amorphous HfO2 film on a monolayer of MoS2, Mo atom (bonded to 5 S at 2.36 to 2.40 Å and 1 Cl at 2.81 Å; bonded to the added Cl; 3.0 Å into the monolayer MoS2 from the other interface) at Cl on S's site with added H (charge 0; spin moment 2 μB; 0.5 Å into the monolayer MoS2 from the interface) in a stack / PBEsol ΔSCF on HSE06+D3(BJ) geometries (remark: atoms' shifts narrowly missed their lab check; one small model of the interface; the mean of any spin-split line) / Mo 3d XPS shift relative to the mean line of pristine monolayer MoS2: -0.71 eV